Calculated properties

Q: What does r2SCAN meta-GGA give for orthorhombic Sr2ZnSb2 (space group Pmmn)?
A: The calculated band gap is 0.08 eV.

Q: What does r2SCAN meta-GGA give for monoclinic K2VO2(AsO4) (space group C2)?
A: The energy of formation is -2.10 eV/atom.